AlB2-type TaB$_2$, biaxially strained by +1.5% in the (0001) plane, cell otherwise fixed
functional: PET-OMat-S (machine-learned potential)
lowest optical phonon at the zone centre (negative if imaginary): 373.0 cm⁻¹

Ag3Cu3Pb2 (Pmm2)
functional: PET-OMat-S (machine-learned potential)
lowest optical phonon at the zone centre (negative if imaginary): 27.30 cm⁻¹